Calculated properties

formula, system, theory, remark, result
"HfO2(100) thin-film capacitor (tetragonal P42/nmc phase, W(110) electrodes, short-circuited)", "8 cation planes thick, clamped to the polar phase's lattice, pseudocubic indices, fourfold axis in the plane along the polar phase's long axis, bcc W strained to fit the film, abrupt single-domain model, at the wider of its two interfaces", r2SCAN+rVV10, not checked against measurements, distance from the film's outermost cations to the electrode's first plane 2.67 Å; buckling of the electrode's first plane 0.23 Å; Bader charge of the nearer half of the electrode 1.94 e/nm²; mean Bader charge of the film's outermost O -1.27 e; greatest height of the film's O beyond its outermost cations 1.18 Å
Al (fcc) sigma-9 (221)[1-10] symmetric tilt boundary containing Bi, A = 0.96 nm² per solute, RPBE, only its sign in r2SCAN was checked against measurements, Rice-Wang change in the work of separation per solute atom (negative if embrittling) (solute left where the cleavage finds it) -1.19 eV